At the HSE03 level, the Ga_Co defect in C15 TiCo₂ (25% Ga doping) (remark: doubtful: the average over energy may be far from the value at the Fermi level itself, and can even change the other way) shows a density of states within about 0.4 eV of the Fermi level of 0.631 states/eV per atom.

At the HISS level, a sheet of WSnS2Se2 (Cm) (1 layer) shows a computed band gap of 0.00 eV.

At the LDA level, a (100) slab of YMnNiGe₂ (yttrium manganese nickel germanide) (I-4m2) (t_film = 8.0 Å) shows a work function of 4.32 eV.

At the PBEsol level, a (101) slab of VRu₃Ge₂ (vanadium ruthenium germanide) (P4/mmm) (t_film = 8.5 Å) shows a surface energy of 2.33 J/m².

At the r²SCAN level, a (11-20) film of BaAuSn (about 12 Å thick, with Pb for the outermost Sn) shows a density of states within about 0.2 eV of the Fermi level of 0.533 states/eV per atom.

According to r²SCAN+D4, a nanosheet of ordered Sb₂S₀.₅Te₂.₅ (Cm) (2 monolayers) (remark: doubtful) has an electron affinity of 4.17 eV.

At the r²SCAN level, Ca₄MgTe₅ (calcium magnesium telluride) (R-3m) shows a volume of 31.3 Å³ per atom.

At the OFR2 level, intermetallic Sc₃Au₄ (I4/mmm) shows a computed band gap of 0.00 eV.